Calculated properties

hcp Ru(0001) / 7.3 O atoms per nm² / CsCl-type NiAl(110) junction, stacking listed from the bottom, 13:7 coincidence supercell, up to 1.1% strain, close-packed rows aligned by PBEsol (remark: the same calculation in r2SCAN missed its lab check; an idealized interface; the parted faces rebuild; a lower structure may exist) => work of separation (at the weakest cut) 2.89 J/m²
fcc Rh(111) junction with an B areal density of 12.4 × 10¹⁸ m⁻² between the two Rh leads, from the lower lead upward, close-packed rows aligned, the leads mutually twinned by r2SCAN (remark: this method missed its lab check; an idealized interface; it has moments that may be an artifact) => work of separation (at the weakest cut) 4.04 J/m²
Σ21 (541)[-111] symmetric tilt grain boundary in CsCl-type NiAl by RPBE (remark: not checked against measurements) => work of separation 2.13 J/m²
MgO (B1) Σ3(441)/(225)[1-10] ATGB by HSE06 (remark: not checked against measurements) => work of separation 3.62 J/m²
the Σ57 (774)[1-10] symmetric tilt grain boundary in bcc W by RPBE (remark: not checked against measurements) => work of separation 4.22 J/m²
Ir (fcc) Sigma 21 (4-21)/[11-2] symmetric tilt grain boundary by PBEsol (remark: not checked against measurements) => work of separation 4.92 J/m²
the Σ41 (443)[1-10] symmetric tilt grain boundary in bcc Ta by r2SCAN (remark: not checked against measurements; may depend on the cell's size) => work of separation 4.41 J/m²
Σ61 (954)[-111] symmetric tilt grain boundary in bcc Mo by r2SCAN (remark: not checked against measurements) => work of separation 4.90 J/m²